Simulation summary

At the transition-state theory on optB88-vdW//r²SCAN+rVV10 (no better than guessing on published processes) level, the initial uptake of bis(acetylacetonato)dicarbonylruthenium with no inhibitor on bare W(110) as against amorphous SiO2 with 4.1 × 10¹⁴ OH/cm² (precursor partial pressure 10 Pa) (remark: r2SCAN+rVV10 missed its lab check on sticking probabilities; first steps on ideal surfaces, not a film's selectivity; one patch of a glass that a learned potential made; the limits are for a further step that takes 1 s or no time; the slab has a lower form; this approach missed its lab check on selectivity; uptake on SiO2 is rough; uptake on W(110) may be too high) shows a lower estimate of log10 of the relative uptake rate, W(110) vs. SiO2, at T = 150 °C of 0.0 and an upper bound of log_10(r_W(110)/r_SiO2), r = uptake rate, at 150 °C of 7.6.